First-principles data

crystal	symmetry	system	theory	result
Mg3ZnS3Se	Pmm2	-3% biaxial strain in the (001) plane	WC	effective mass of electrons 0.21 m₀
Sc2O2Se	#139	-	DFT-LDA	density ρ 4.753 g/cm^3; mean NN distance 2.251 Å; a-axis lattice constant 3.555 Å; length of lattice vector c 11.11 Å; avg. NN distance at the Sc site (4 neighbors) 2.045 Å